Simulation summary

Within r²SCAN+SOC, the (110) surface of HgGeSb2 (I-42d) (9.0 Å film) (remark: doubtful: the gap is so narrow that the bands may be crossed or inverted) is found to have a calculated minimum direct band gap of 0.415 eV. Within PBEsol, monoclinic Cs2PbZn2S4 (C2/m) is found to have a lowest optical-branch frequency at the BZ center (negative for an imaginary mode) of 44.35 cm-1. Within r²SCAN+SOC, triclinic LaAg9Zn3 (P-1) is found to have a density of states within about 0.4 eV of the Fermi energy of 0.381 states/eV per atom. KCdBiCl6 (P312) was studied in r²SCAN+SOC (remark: doubtful: it includes the strain energy of another functional's geometry), where its formation energy from the elements equals -1.4 eV/atom. trigonal CoPtF6 (P-31c) was studied in HSE06, where its formation energy from the elements equals -1.9 eV/atom. The point defect Li_B (5-fold site) in orthorhombic MgB4 (Pnma) (on 1 of 32 sublattice sites) was studied in PBEsol, where its ΔE_sub equals 3.6 eV. Within HISS, monoclinic Mn2Co8Al3In3 (Pm) is found to have a calculated Eg of 0.0 eV. monoclinic AlGa5Si6P6 (Cm) was studied in PET-OMat-S (machine-learned potential), where its bulk modulus B equals 81 GPa. The point defect Ni_Co in hexagonal Ta9Co2S6 (P-62m) (on 1 of 4 sublattice sites) was studied in r²SCAN+rVV10, where its ΔE_sub equals -0.2 eV. The (100) surface of TlNiO3 (Pnma) (8.0 Å film) was studied in r²SCAN, where its work function equals 6.1 eV. Within WC, the point defect Pb_Sn (site 3 of 3) in monoclinic SnSi3 (Pm) (on 1 of 6 sublattice sites) is found to have a density of states within about 0.4 eV of the Fermi energy of 0.148 states/eV per atom. Within BLYP, the point defect N_O (site 2 of 3) in trigonal Pb3Hf2SnO9 (P3m1) (on 1 of 18 sublattice sites) is found to have a net μ_spin per cell of 1.001 Bohr magnetons and a maximum local spin moment of 0.490 Bohr magnetons.